DFT results

silicon (100)-(2×1) surface with one OH group and one hydrogen atom per dimer and the groups lined up on one side of the row, band of the Si-O stretch of OH bonded to Si (2 modes per cell) at the reacting site before the step O-H* + O-MoO2Cl* → (O)2MoO2* + HCl (earlier: MoO2Cl2 binds at O-H and loses Cl as HCl), computational cell 1.2 nm² in area / r²SCAN+rVV10 / lower end of the band's harmonic frequency range: 809 cm-1 / position of the band's highest-lying mode in the harmonic approximation: 836 cm-1
(2×2)-O/Ir(111), 0.25 ML in fcc hollow sites, band of the C-H stretch of CH bonded to two C and Ru (the higher in wavenumber of 2 such; 7 modes per cell) at the reacting site after the step Ru(EtCp)2 → C14H17Ru* + H* (Ru(EtCp)2 dissociates at a C-H bond of an ethyl's CH3), computational cell 1.0 nm² in area / r²SCAN+rVV10 (remark: such values missed their lab check in r2SCAN+rVV10; the product may have lower forms) / lower end of the band's harmonic frequency range: 3198 cm-1 / position of the band's highest-lying mode in the harmonic approximation: 3228 cm-1
Ru(0001) + 1/4 ML O (hcp hollows, 2×2), band of the rock of CH3 bonded to C (mixed with the twist of CH2 bonded to C and Zn; the 3rd highest in wavenumber of 4 such; 3 modes per cell) at the reacting site after the step ZnEt2 → ZnEt* + Et*, computational cell 1.0 nm² in area / r²SCAN+rVV10 (remark: such values missed their lab check in r2SCAN+rVV10; the product may have lower forms) / lower end of the band's harmonic frequency range: 912 cm-1 / position of the band's highest-lying mode in the harmonic approximation: 959 cm-1
α-cristobalite SiO2(101) slab bearing 4.9 single silanols (≡Si-OH) per square nanometer of surface, band of the Si-O stretch of OH bonded to Si (mixed with the bend of OH bonded to Si; motion of the slab's own bonds; the higher in wavenumber of 2 such; 2 modes per cell) at the reacting site after the step O-Ru(C5H5)* + H2O + H2O → O-Ru(OH)* + CpH + H2O (earlier: RuCp2 binds at O-H and loses Cp as CpH), computational cell 1.6 nm² in area / r²SCAN+rVV10 (remark: such values missed their lab check in r2SCAN+rVV10; the product may have lower forms) / lower end of the band's harmonic frequency range: 943 cm-1 / position of the band's highest-lying mode in the harmonic approximation: 958 cm-1
β-Si3N4(0001) surface terminated with 6.0 NH2 and 6.0 NH per nm², band of the scissor of NH2 bonded to Si (3 modes per cell) at the reacting site before the step N-H* + RuCp2 → N-Ru(C5H5)* + CpH, computational cell 1.5 nm² in area / r²SCAN+rVV10 (remark: such values missed their lab check in r2SCAN+rVV10) / lower end of the band's harmonic frequency range: 1525 cm-1 / position of the band's highest-lying mode in the harmonic approximation: 1532 cm-1 / harmonic IR band position for out-of-plane polarization: 1532 cm-1 / harmonic wavenumber ν̃ probed by an in-plane electric field: 1525 cm-1
bare Rh(111), band of the skeletal bend at C bonded to Ni, O and Rh (mixed with the skeletal bend at Ni bonded to three C and three Rh; skeletal bend at Rh bonded to C, Ni and 9 Rh; the higher in wavenumber of 2 such; 3 modes per cell) at the reacting site after the step Ni(CO)4 → Ni(CO)3* + CO*, 1.0 nm² cell / r²SCAN+rVV10 (remark: such values missed their lab check in r2SCAN+rVV10; the product may have lower forms) / lower end of the band's harmonic frequency range: 400 cm-1 / position of the band's highest-lying mode in the harmonic approximation: 408 cm-1